r²SCAN gives a neutral vacant silicon site (VSi) in orthorhombic SnSiO₄ [Cmmm] (24-atom simulation cell) an average outward breathing displacement of the defect's nearest neighbours of 0.210 Å and a maximum displacement of a host atom from its unrelaxed position of 0.355 Å.
r²SCAN predicts that a (001)-oriented film of PtZn (thickness ≈ 7 Å, Hg substituted for the outermost Pt) (remark: doubtful) has a density of states N(E) averaged over approximately EF ± 0.2 eV of 0.439 states/eV per atom.
In experiments on TiO2 (rutile, P42/mnm), the mean surface energy is 2.2 J/m² (surface enthalpy). Buckingham (force field) gives the (001) surface of TiO2 [Pnma] (18.0 Å film) an E_surf of 0.74 J/m².
vdW-DF-cx gives the (100) surface of MgPbO2 [P4/nmm] (6.4 Å film) a VBM depth below vacuum of 5.60 eV.
PBE predicts that the (0001) face of rhombohedral MoW₃ [R3̄m] (4.6 Å slab) has a nearest-neighbor distance averaged over all atoms of 2.496 Å, a film thickness measured between the outermost atomic centers of 3.236 Å and a separation of the closest pair of atoms of 2.432 Å.
In experiments on AlN (P63mc), the electron affinity is 1.9 eV. RPBE predicts that the (110) face of cubic aluminium nitride [F4̄3m] (9.3 Å slab) has an electron affinity of 3.04 eV.
In experiments on SnO (P4/nmm), the ionisation energy is 4.65 eV (film, p-type, measured in air, photoelectron spectroscopy in air). LDA predicts that a two-dimensional crystal of α-tin(II) oxide [P4/nmm] (3 monolayers) has a VBM depth below vacuum of 4.32 eV.
PBEsol predicts that the (100) face of tetragonal TaSiAs [P4/nmm] (8.7 Å slab) has an E_surf of 2.13 J/m².
PBE gives InGaAl4N6 [R3] a volume of 11.6 Å³/atom.
PBE gives trigonal GeSi₃ [P3m1] a theoretical largest energy gap near the Fermi level of 0.423 eV and a theoretical E_LUMO − E_HOMO of 0.423 eV.
PBE gives the (010) face of orthorhombic W₂GeSi₃ [Amm2] (9.2 Å slab) an E_surf of 2.06 J/m².
PBE+D3(BJ) gives a two-dimensional crystal of orthorhombic Sn₃PbO₄ [Amm2] (2 monolayers) (remark: doubtful) a VBM depth below vacuum of 3.74 eV.
PBE+D3(BJ) gives a sheet of Hf2S2SeTe [Pm] (2 layers) a cleavage energy of 0.43 J/m².
WC gives orthorhombic RuCo₃Nb₂Ti₂ [Fmmm] (remark: doubtful: it includes the strain energy of another functional's geometry) a heat of formation of -0.26 eV/atom.
PBE+D3(BJ) gives a two-dimensional crystal of rhombohedral scandium trichloride (ScCl₃) [R3̄] (4 monolayers) a nearest-neighbor distance averaged over all atoms of 2.492 Å, a separation of the outermost nuclei along the surface normal of 20.53 Å and an average layer-to-layer distance of 5.894 Å.
LDA gives a two-dimensional crystal of monoclinic PtSnS₂Se₂ [C2/m] (2 monolayers) an electron affinity of 5.23 eV.
PBEsol predicts that FeCo7 [P-6m2] has a largest atomic spin magnetic moment of 2.398 μ_B.
PET-OMat-S (machine-learned potential) predicts that the (100) face of tetragonal NiPtCo [P4/nmm] (6.6 Å slab) has an E_surf of 2.22 J/m².
PBE+D3(BJ) predicts that neutral antisite molybdenum on the tungsten sublattice (MoW) in hexagonal MoWO₄ [P6̄m2] (24-atom supercell, elemental reference states) has a formation enthalpy of -0.05 eV.
PBEsol predicts that carbon-site boron (BC) in rhombohedral FeMnC₂O₆ [R3̄] (sublattice concentration 1/8) (remark: not the ground state) has a lattice parameter a of 4.711 Å, a cell parameter along the c axis of 15.18 Å, a ⟨dNN⟩ (dopant site, 3-fold coordination) of 1.381 Å and a change in average atomic volume of -0.168 %.
LDA gives neutral antisite tungsten on the aluminum sublattice (WAl) (site 4 of 5) in trigonal Al₁₀MoW [P312] (36-atom supercell, elemental reference states) (remark: doubtful: it includes the strain energy of another functional's geometry) a formation enthalpy of 1.06 eV.
PBE gives neutral antisite indium on the aluminum sublattice (InAl) in rhombohedral InAlN₂ [R3̄m] (28-atom supercell, elemental reference states) (remark: doubtful: it includes the strain energy of another functional's geometry) a formation enthalpy of 3.67 eV.
RPBE+D3 predicts that the (11-20) surface of InGaNAs [P3m1] (5.6 Å film) has an electron affinity of 4.33 eV.
PBEsol predicts that germanium-site aluminum (AlGe) in trigonal GeSi₃C₃Sn [P3m1] (sublattice concentration 1/4) has an energy of substitution of -0.17 eV.